Calculated properties

Crystal; System; Functional; Remark; Initial-state ΔBE(In 1s) vs. the In mean in the defect-free film [eV]; Initial-state ΔBE(In 1s) vs. the same atom without the defect [eV]
amorphous InGaZnO4 of low density (5.53 g/cm³); "In atom (with a share of the trapped electrons; neighbours O at 2.10, 2.36, 2.55 and 2.60 Å; nearest metal In at 3.32 Å; 1.81 Å from the defect) at an O vacancy (charge 0; the missing O was bonded to 3 In; nearest metals In at 1.8 Å, In at 2.3 Å, In at 2.3 Å, Ga at 3.6 Å and Zn at 3.6 Å)"; r²SCAN; "not checked against measurements; a learned potential made the glass; with the core hole its sign may differ"; 0.27; 0.09